Simulation summary

We ran HSEsol on antiperovskite Sc3InN (at p = 6 GPa) and found that its theoretical bandgap is 0.00 eV.

We ran DFT-HSE06 on PdNi3Au3In5 (space group P3m1) and found that its density of electronic states g(E) within roughly 0.4 eV on either side of the Fermi level is 0.364 states/eV per atom.

When Hf2InP (space group P6_3/mmc) is calculated with SCAN, the theoretical bandgap is 0.00 eV.

We ran DFT-r2SCAN on Ti6N6TeS2 (space group P-31m) and found that its C33 is 252.6 GPa, its C44 is 79.13 GPa, its Voigt-Reuss-Hill Poisson ratio ν_VRH is 0.309, its longitudinal sound speed in the polycrystalline material is 7.295 km s⁻¹, its transverse sound velocity vt of the polycrystalline aggregate is 3.838 km s⁻¹ and its Debye temperature from elastic constants is 545.4 K.